intermetallic Pd$_{12}$Au$_6$Al (space group R$\bar{3}$, #148) was studied in r2SCAN meta-GGA, where its Pd 4d partial density of states at the Fermi level per eV per Pd atom equals 0.98, its Au 5d partial density of states at the Fermi level per eV per Au atom equals 0.17 and its Al 3p partial density of states at the Fermi level per eV per Al atom equals 0.16.
Within r2SCAN meta-GGA, the 99Ru Mössbauer effect in intermetallic Sc$_4$RuRh$_2$Sn (space group R$\bar{3}$m, #166) is found to have an isomer shift (IS) at the Ru site relative to Ru metal of -0.12 mm/s, a Ru quadrupole coupling constant of 0.26 mm/s, an EFG V$_{zz}$ (Ru) of 3.35 ×10²¹ V/m² and a (V$_{xx}$ − V$_{yy}$)/V$_{zz}$ at the Ru site of 0.00.
intermetallic Ba$_3$Au$_2$Zn$_3$ (space group Cmcm, #63) was studied in r2SCAN meta-GGA, where its N(E$_F$) including spin-orbit coupling equals 0.70 per eV per atom.
Within r2SCAN+U, Sr2NiCmO6 (space group Fm-3m) is found to have a ⟨q$_{Bader}$⟩(Sr) of 1.64 e, a ⟨q$_{Bader}$⟩(Ni) of 1.44 e, a mean net atomic charge of curium from Bader analysis of 2.30 e and a ⟨q$_{Bader}$⟩(O) of -1.17 e.
Within r2SCAN+U+rVV10, the lead manganese indium bromide Pb$_2$MnInBr$_8$ (space group P2/m, #10) is found to have a NN Mn–Br separation of 2.70 Å, a NN In–Br separation of 2.85 Å and a NN Pb–Br separation of 2.99 Å.
Within r2SCAN meta-GGA, Ge$_2$ON$_2$ (space group Cmc2$_1$, #36) is found to have a ⟨q$_{Bader}$⟩(Ge) of 2.29 e, a ⟨q$_{Bader}$⟩(O) of -1.30 e and a ⟨q$_{Bader}$⟩(N) of -1.64 e.
The 121Sb Mössbauer effect in CaRh$_6$Ge$_3$Sb (space group P$\bar{6}$m2, #187) was studied in r2SCAN meta-GGA, where its Sb isomer shift δ (vs. InSb) equals 3.16 mm/s, its Sb quadrupole coupling constant equals -2.01 mm/s, its EFG V$_{zz}$ (Sb) equals 4.58 ×10²¹ V/m² and its (V$_{xx}$ − V$_{yy}$)/V$_{zz}$ at the Sb site equals 0.00.
LiAg$_2$(BF$_4$)F$_2$ (space group P1, #1) was studied in r2SCAN meta-GGA, where its ΔE$_f$ equals -2.32 eV per atom.